DFT results

| crystal | symmetry | method | remark | result |
|---|---|---|---|---|
| TaRh₂Ir₈ | C2/m, monoclinic | r²SCAN | - | ΔE_f -0.2 eV atom⁻¹ |
| ordered YTe₀.₅Se₀.₂₅S₀.₂₅ | P2/m, monoclinic | r2SCAN+rVV10 | - | calculated band gap with SOC 0.00 eV |
| NbV₂Au₂ | I4/mmm, tetragonal | r²SCAN | - | minimum Nb–V interatomic distance 2.75 angstrom; minimum V–Au interatomic distance 2.75 angstrom |
| AgAu₆Ga | P4/mmm, tetragonal | r²SCAN | - | resistivity × MFP, worst axis 10.1 ×10⁻¹⁶ Ω m² |
| Rb₂Li₂CeTe₄ | C2/m, monoclinic | r2SCAN+rVV10 | - | EFG V_zz (Rb) -1.31 ×10²¹ V/m²; Rb-site field-gradient asymmetry parameter 0.03; magnitude of C_Q(Rb) 4.23 MHz; highest ν_NQR(Rb) 2.12 MHz; EFG V_zz (Li) -0.031 ×10²¹ V/m²; Li-site field-gradient asymmetry parameter 0.34 |
| orthorhombic dimolybdenum carbide | - | r²SCAN | - | Bader partial charge averaged over Mo sites 0.79 e; Bader partial charge averaged over C sites -1.58 e |
| NiZrSnS3 | Cmcm | r2SCAN+rVV10 | - | ΔE_f -1.1 eV atom⁻¹ |
| BaMgIn2 | R-3m | r²SCAN | - | CIE L* 77; redness (a*) 4; b* value -7; chroma (C*_ab) 8 |
| Ti₃Rh₄In | R3̄m, rhombohedral | r²SCAN | - | incompressibility 177 GPa |
| MgCrPd₁₄ | P4/mmm, tetragonal | r²SCAN | - | total magnetic moment per atom 0.1 Bohr magnetons per atom |
| LaIrIn₂Te | P4/mmm, tetragonal | r2SCAN+rVV10 | - | reflectance at a wavelength of 450 nm 41 %; reflectance at a wavelength of 550 nm 41 %; reflectance at a wavelength of 633 nm 39 %; reflectance at a wavelength of 650 nm 38 % |
| ThFe5 | P6/mmm | r²SCAN | metallic, and in good metals electrons carry most of the heat | Pugh's ratio B/G 2.21; longitudinal sound velocity 4.72 km/s; transverse speed of sound 2.51 km/s; average sound velocity 2.80 km/s; Debye temperature 336 K; minimum phonon thermal conductivity 0.88 W/mK |
| FePS | Pmn21 | r²SCAN | - | Fe 3d partial density of states at the Fermi level per eV per Fe atom 0.21; P 3p partial density of states at the Fermi level per eV per P atom 0.065; S 3p partial density of states at the Fermi level per eV per S atom 0.15 |
| La₃Ag₈Zn₃ | C2/m, monoclinic | r²SCAN | - | plasma frequency 3.32 eV; Fermi-surface rms average of v_F 3.92 ×10⁵ m/s; ρ·λ 19.3 ×10⁻¹⁶ Ω m²; ω_p,min 3.08 eV; maximum plasma frequency 3.62 eV; ρλ product along the best axis 16.8 ×10⁻¹⁶ Ω m² |
| CsNaGeF₆ | Pbcm, orthorhombic | r²SCAN | - | electron effective mass 0.61 m_0 |
| Zr3Sn | Pmmn | r²SCAN | - | g(E_F) 0.76 per eV per atom |